Computed values

According to r2SCAN, EuRbF3 (R-3c) has a nearest neighbours (Eu–F) of 2.40 Å and a nearest neighbours (Rb–F) of 2.79 Å.

At the r2SCAN level, IrPb2AgO6 (R3) shows a nearest neighbours (Ir–O) of 1.94 Å, a nearest neighbours (Ag–O) of 2.27 Å and a nearest neighbours (Pb–O) of 2.29 Å.

At the r2SCAN level, BaCF (C2/m) shows an energy of formation of -2.13 eV/atom.

At the r2SCAN level, AlCu3Mg2 (P63/mmc) shows an energy of formation of -0.23 eV/atom.

According to r2SCAN+rVV10, the 119Sn Mössbauer spectrum of Sn3BaSb2 (C2/m) has a mean isomer shift against CaSnO3 or SnO2 of 2.64 mm/s.

According to r2SCAN, AcLa3O4Cl4 (Pmm2) has an electron density of states mass of 0.79 m_e, an effective density of conduction states at 300 K of 1.8e+19 per cm³, a distance to the next conduction band of 0.67 eV, a hole mass of 2.6 m_e, a hole density of states mass of 7.1 m_e and an effective density of valence states at 300 K of 4.8e+20 per cm³.

According to r2SCAN+U, NaCl-type cerium monoxide has a net moment of 0.00 μB/atom.

According to r2SCAN+rVV10, La6As3Te2Se (C2/m) has a volume of 30.6 Å³/atom.

According to r2SCAN+rVV10, V2ZnO2F8 (P-1) has a field gradient Vzz (Zn) of -0.92 ×10²¹ V/m², a field gradient's asymmetry (Zn) of 0.44, a quadrupole coupling size (Zn) of 2.71 MHz, a highest NQR line (Zn) of 0.784 MHz, a field gradient Vzz (V) of -2.68 ×10²¹ V/m² and a field gradient's asymmetry (V) of 0.74.

According to r2SCAN+rVV10 shifted to the HSE06 gap, LiHAt (C2/m) has an onset of direct absorption at 1 per μm of 4.97 eV, a calculated onset above band gap of 0.02 eV, an onset of direct absorption at 10 per μm of 5.08 eV, a direct absorption at 589 nm of 0.00 per μm and an efficiency of an ideal solar cell 0.5 μm thick by direct absorption of 0.0 %.

According to r2SCAN, gamma-Mo4YbK5O16 has a mean Bader basin volume (K) of 19.5 Å³, a mean Bader basin volume (Yb) of 12.6 Å³, a mean Bader basin volume (Mo) of 10.8 Å³ and a mean Bader basin volume (O) of 17.3 Å³.

According to r2SCAN, Lu2Co3Si5 (C2/c) has a shear modulus of 94.3 GPa, a Young's modulus of 235 GPa, a Poisson ratio of 0.25, a density of 7.87 g/cm³, a hydrostatic bulk modulus of 155 GPa and a universal anisotropy index of 0.14.